At the r2SCAN meta-GGA level, CaUO4 (R-3m) shows a principal component of the electric field gradient at the calcium site of -1.18 ×10²¹ V/m², an electric field gradient asymmetry η at the calcium nucleus of 0.00, an unsigned quadrupole coupling constant (QCC) of Ca of 1.17 MHz, a highest nuclear quadrupole resonance frequency of calcium of 0.250 MHz, a principal component of the electric field gradient at the uranium site of 24.8 ×10²¹ V/m² and an electric field gradient asymmetry η at the uranium nucleus of 0.00. According to r2SCAN meta-GGA, NH4Sb4F13 (I-4) has a principal component of the electric field gradient at the nitrogen site of -0.30 ×10²¹ V/m², an electric field gradient asymmetry η at the nitrogen nucleus of 0.00, an unsigned quadrupole coupling constant (QCC) of N of 0.146 MHz, a highest nuclear quadrupole resonance frequency of nitrogen of 0.110 MHz, a principal component of the electric field gradient at the hydrogen site of 3.09 ×10²¹ V/m² and an electric field gradient asymmetry η at the hydrogen nucleus of 0.01. At the r2SCAN+rVV10 level, Ag2Cd3Cl8 (C2/m) shows a principal component of the electric field gradient at the silver site of 10.3 ×10²¹ V/m² and an electric field gradient asymmetry η at the silver nucleus of 0.07. According to r2SCAN+rVV10, PtBi2Se (R-3m) has a principal component of the electric field gradient at the bismuth site of 10.8 ×10²¹ V/m², an electric field gradient asymmetry η at the bismuth nucleus of 0.00, an unsigned quadrupole coupling constant (QCC) of Bi of 110 MHz, a highest nuclear quadrupole resonance frequency of bismuth of 18.3 MHz, a principal component of the electric field gradient at the selenium site of 4.68 ×10²¹ V/m² and an electric field gradient asymmetry η at the selenium nucleus of 0.00.